CaTi(SO4)3 (R3c) | HSE06 | ε_∞ 2.74 | index of refraction 1.66 | Δn 0.007 | R (below E_g) 0.061 | α_e 21.8 Å³ per formula unit
γ-P3N5 (Imm2, no. 44) | r2SCAN | ε_∞ 4.83 | ε_ion 4.76 | index of refraction 2.20 | Δn 0.195 | R (below E_g) 0.140 | α_e 10.0 Å³ per formula unit
SrY2RhO6 (strontium yttrium rhodium oxide) (P2_1/c, no. 14) | r2SCAN and HSE06 | ε_∞ 4.64 | index of refraction 2.15 | Δn 0.164 | R (below E_g) 0.134 | α_e 17.8 Å³ per formula unit | highest longitudinal-optic (LO) polar mode frequency 710 cm⁻¹
PbSO4 (Pnma, no. 62) | r2SCAN (remark: has imaginary modes) | ε_∞ 3.33 | index of refraction 1.82 | Δn 0.031 | R (below E_g) 0.085 | α_e 9.14 Å³ per formula unit | highest longitudinal-optic (LO) polar mode frequency 1247 cm⁻¹; vs experiment: refractive index 1.88 (anglesite, at 589 nm, single value), size of the birefringence 0.017 (anglesite, single crystal, at 589 nm, natural gem crystal)
Al2SbAs (I-42d, no. 122) | r2SCAN and r2SCAN+rVV10 | ε_∞ 9.37 | ε_ion 1.68 | index of refraction 3.06 | Δn 0.000 | R (below E_g) 0.257 | α_e 18.1 Å³ per formula unit
Mg2InWO6 (magnesium indium tungsten oxide) (P1, no. 1) | HSE06 | ε_∞ 4.26 | index of refraction 2.06 | Δn 0.048 | R (below E_g) 0.120 | α_e 13.9 Å³ per formula unit
La2SiO5 (P2_1/c, no. 14) | r2SCAN | ε_∞ 3.62 | ε_ion 11.1 | index of refraction 1.90 | Δn 0.037 | R (below E_g) 0.097 | α_e 13.1 Å³ per formula unit; vs experiment: refractive index 1.875 (at 589 nm, greatest principal value)
CuAuS4 (copper gold sulfide) (P2/c, no. 13) | r2SCAN | ε_∞ 18.7 | ε_ion 1.23 | index of refraction 4.33 | Δn 1.499 | R (below E_g) 0.390 | α_e 23.3 Å³ per formula unit
BaPdO3 (barium palladium oxide) (P6_3mc, no. 186) | HSE06 | ε_∞ 5.03 | index of refraction 2.24 | Δn 0.705 | R (below E_g) 0.147 | α_e 10.3 Å³ per formula unit
ZrW2O8 (zirconium tungsten oxide) (Pmn2_1, no. 31) | r2SCAN | ε_∞ 3.31 | ε_ion 6.86 | index of refraction 1.82 | Δn 0.040 | R (below E_g) 0.084 | α_e 20.7 Å³ per formula unit
Be2Si2AsP3 (C2) | r2SCAN | ε_∞ 8.94 | ε_ion 1.12 | index of refraction 2.99 | Δn 0.034 | R (below E_g) 0.249 | α_e 23.9 Å³ per formula unit
RuO2 (ruthenium oxide) (P2_1/c, no. 14) | HSE06 | ε_∞ 14.1 | index of refraction 3.75 | Δn 0.446 | R (below E_g) 0.336 | α_e 5.93 Å³ per formula unit